Simulation summary

compound & system & functional & remark & result \\
\hline
bare (100) face of TiN & reaction Ru(tmm)(CO)3 → Ru(tmm)(CO)2* + CO* (Ru(tmm)(CO)3 = tricarbonyl(trimethylenemethane)ruthenium) at a full inhibitor layer of CF3C2H4SH (bound by CF3C2H4SH → C3H4SF3* + ½ H2; 5.6 per nm²), 10 Pa gas pressure, 1.78 nm² cell & transition-state theory on rev-vdW-DF2//r²SCAN+rVV10 & not checked against measurements; from a constrained structure, not a true saddle; with estimated vibrations & log10(k/s⁻¹) from the adsorbed state at 250 °C -73.0 \\
clean (0001) facet of Ru & bis(cyclopentadienyl)dimethylhafnium adsorbed on a full inhibitor layer of aniline (bound by aniline → C6H6N* + ½ H2; 1.9 per nm²), 1.57 nm² periodic slab model & optB88-vdW//r²SCAN+rVV10 & not checked against measurements & energy change on adsorption of the intact molecule (negative if bound) -0.93 eV \\
OH-terminated amorphous HfO₂ (6.7 OH nm⁻²) & reaction Si3H8 → SiH(SiH3)2* + H*, 1.19 nm² periodic slab model & rev-vdW-DF2//r²SCAN+rVV10 & r2SCAN+rVV10 missed its lab check on barriers; one patch of a glass that a learned potential made & ETS − EIS, with the adsorbed state as initial state (IS) 1.09 eV; transition-state level, with the zero of energy at the separated reactants 0.44 eV \\
bare W(110) & tetrakis(ethylmethylamido)hafnium adsorbed on a full inhibitor layer of aniline (bound by aniline → C6H6N* + ½ H2; 2.7 per nm²), less one molecule per cell,, 1.48 nm² cell & r²SCAN+rVV10 & not checked against measurements & energy change on adsorption of the intact molecule (negative if bound) -1.23 eV \\
OH-terminated amorphous SiO₂ (4.1 OH nm⁻²) & reaction O-[C3H9Si]* + GaCl3 → O-GaCl2* + [C3H9Si]Cl at a full inhibitor layer of (dimethylamino)trimethylsilane (bound by SiMe3(NMe2) + H* → SiC3H9* + C2H7N; 2.8 per nm²), less one molecule per cell,, 10 Pa gas pressure, 1.45 nm² cell & transition-state theory on rev-vdW-DF2//r²SCAN+rVV10 & not checked against measurements; one patch of a glass that a learned potential made; the slab has a lower form; with estimated vibrations & lg(r_net / s⁻¹) per site, competing pathways excluded, T = 150 °C -9.1; lg(r_net / s⁻¹) per site, competing pathways excluded, T = 250 °C -7.5; lg(r_net / s⁻¹) per site, competing pathways excluded, T = 350 °C -6.4 \\
clean (110) facet of Cu & MoO2Cl2 adsorbed on a full inhibitor layer of (dimethylamino)trimethylsilane (bound by SiMe3(NMe2) → SiC5H14N* + ½ H2; 1.9 per nm²), less one molecule per cell,, 1.08 nm² periodic slab model & r²SCAN+rVV10 & not checked against measurements & energy change on adsorption of the intact molecule (negative if bound) -2.77 eV \\